Y3MgAgAu2Al2 [Amm2] by r2SCAN → unsigned quadrupole coupling constant (QCC) of Au 316 MHz, highest Au NQR frequency 160 MHz
SrIrGa2 intermetallic [Cmcm] by r2SCAN → unsigned quadrupole coupling constant (QCC) of Ir 336 MHz, highest Ir NQR frequency 168 MHz